At the r2SCAN+rVV10 level, a surface Cu atom (bonded to H and 9 Cu; level with the adsorbate-free surface's top heavy atom; one of 3 alike) beside the adsorbed product of the step NH3 → NH2* + H* (NH3 dissociates at a bond to H) on adsorbate-free Cu(111) (coverage = 1.14/nm2) (remark: the product may have lower forms) shows a Cu–H bond length of 1.74 Å, a shortest Cu-Cu bond distance of 2.47 Å and a d_max(Cu–Cu) of 2.57 Å.